Calculated properties

SOGGA gives the (100) surface of FeNi3 (P4/nmm, #129) (3.7 Å film) a work function φ of 4.4 eV.
r2SCAN meta-GGA gives the (100) surface of Co6Pd (I4/mmm, #139) (3.8 Å film) a work function φ of 4.3 eV.
HSE06 hybrid DFT predicts that the (10-10) surface of Co3SnTa2 (P63/mmc, #194) (4.3 Å film) has a work function φ of 4.1 eV.
r2SCAN meta-GGA predicts that the (100) surface of CuPt2Zn (I4/mmm, #139) (5.9 Å film) has a work function φ of 5.1 eV.
N12 predicts that the (101) surface of AuCu4Y5 (P4/mmm, #123) (10.2 Å film) has a work function φ of 3.2 eV.
HSEsol gives the (100) surface of Pd4Ag3Ga (I4/mmm) (6.2 Å film) a work function φ of 4.8 eV.
vdW-DF-cx gives a (010) film of Ir2Pt (about 12 Å thick, with Co for the outermost Ir) a work function φ of 5.3 eV.
DFT-LDA predicts that a film, in (100) orientation, of CoSnZn (about 10 Å thick (on the ordered crystal's own axes), with Mn for the outermost Co) has a work function φ of 4.4 eV.
HSEsol+SOC predicts that a sheet of NbSn2S6 has a work function φ of 6.2 eV.
DFT (PBEsol) predicts that the (001) surface of CaCu4P2 (P42/mnm) (9.4 Å film) has a work function φ of 4.2 eV.
r2SCAN+rVV10 predicts that the (11-20) surface of Ni2AuSn4 (R-3m) (4.2 Å film) has a work function φ of 4.6 eV.
DFT (PBEsol) gives the (11-20) surface of delta-Al3Ni2 (P-3m1, #164) (8.0 Å film) a work function φ of 4.8 eV.
r2SCAN meta-GGA predicts that the (110) surface of FeIrTi2 (P4/mmm, #123) (6.3 Å film) (remark: doubtful) has a work function φ of 4.4 eV.
r2SCAN meta-GGA gives the (001) surface of Ni4Sn6Y (I-42m, #121) (13.9 Å film) a work function φ of 4.5 eV.
DFT-LDA gives the (101) surface of LaSc5Zn4 (P4/mmm) (9.8 Å film) a work function φ of 3.7 eV.
DFT (PBEsol) predicts that the (001) surface of GeSi5Ta3 (C2, #5) (19.8 Å film) has a work function φ of 4.3 eV.
AM05 gives the (010) surface of As2Au4Ba (C2/m, #12) (13.2 Å film) a work function φ of 3.8 eV.
optPBE-vdW predicts that a (10-10) film of Zr3Ir2PdAl3 (about 12 Å thick (on the ordered crystal's own axes), with Ta for the outermost Zr) has a work function φ of 4.7 eV.
DFT-LDA predicts that a two-dimensional crystal of S2Se2SnZr (Cm, #8) (2 layers) (remark: doubtful) has a work function φ of 6.4 eV.
HSE06 hybrid DFT predicts that the (010) surface of HfPdSb (Pnma) (6.5 Å film) has a work function φ of 4.2 eV.
DFT (PBEsol) predicts that the (001) surface of N3Sc2Zr (Immm, #71) (4.8 Å film) has a work function φ of 2.4 eV.
MGGAC predicts that the (11-20) surface of CaMgAu2 (R-3m) (9.3 Å film) has a work function φ of 3.7 eV.
rev-vdW-DF2 gives a film, in (110) orientation, of Ba2Pt3 (about 7 Å thick, with Ag for the outermost Pt) a work function φ of 3.1 eV.
vdW-DF-cx predicts that the (10-10) surface of IrLa6Sn2 (P-62m, #189) (7.3 Å film) has a work function φ of 2.0 eV.